{"compound": "loss of one F atom from adsorbed MoO2F to the Mo(110) surface, leaving MoO2* and F*, at an oxygen precoverage of 10.7 atoms per nm²", "system": "in-plane cell area 1.12 nm²", "method": "rev-vdW-DF2", "remark": "the layer has a lower arrangement that the search missed; the barrier may be too high, as the path starts above the reactants' lowest state; the surface itself rearranges; the layer rearranges into a higher form than its reference, and a lower one may exist", "TS Mo···F distance (bond cleavage) [angstrom]": 3.67, "abs(ν_imag) at the TS, rigid slab [cm⁻¹]": 82, "net Bader charge on the adsorbate in the activated complex [e]": -1.56, "ZPE difference between transition state and initial state [eV]": -0.01}
{"compound": "the reaction Mo(NH3)F6* → Mo(NH3)F5* + F* on Mo/N-terminated β-Mo2N(001)", "method": "rev-vdW-DF2", "remark": "the program warned about an electronic state", "TS Mo···F distance (bond cleavage) [angstrom]": 2.62, "abs(ν_imag) at the TS, rigid slab [cm⁻¹]": 107, "net Bader charge on the adsorbate in the activated complex [e]": -1.58, "ZPE difference between transition state and initial state [eV]": -0.02}